Crystal; Case; Method; Remark; C-13 A_iso for the atom with the most unpaired spin in the -1 charge state [MHz]
Si vacancy near the interface of SiO2 on 4H-SiC(11-20); 4-fold C-coordinated site in 4H-SiC, 2.2 Å away from interface 2; HSE06 hybrid DFT; "one site in one model; the defect moves or rebonds away from this site; this method missed its lab check"; 115.6